DD-PBE0 on HSE06 geometries predicts that a pair made of Li on the Al site and Li on the Al site in 2H-AlN (charge -1, spin 1/2, about C1 symmetry, nucleus: Al with 4 N at 1.86 to 1.95 Å, 1.95 Å from the atom with the most spin) (remark: the ground state is unsure; the isotropic part lacks core polarization) has an isotropic hyperfine parameter a for ²⁷Al of -8.41 MHz and a ²⁷Al anisotropic hyperfine constant b (A∥ = a + 2b) of 1.73 MHz.